Computed values

A Ga atom (neighbours O at 1.86, 1.87, 1.88 and 1.89 Å; nearest metal Ga at 3.10 Å; 4.35 Å from the defect) at an O vacancy with one H 3.7 Å away (charge 0; as H on metal; the missing O was bonded to 2 In and 1 Ga; the metals nearest to the vacant site are In at 2.0 Å, Zn at 2.2 Å, Zn at 2.6 Å, Zn at 2.7 Å and Ga at 2.9 Å) in amorphous InGaZnO4 (cooled at 270 K/ps) was studied in r²SCAN (remark: a learned potential made the glass; it may ionize in a larger cell), where its N_s↑ − N_s↓ in the atom's PAW sphere equals 0.002 electrons, its p spin population ρ_p inside the atom's PAW sphere equals 0.001 electrons and its on-site d spin population (PAW sphere) equals 0.000 electrons.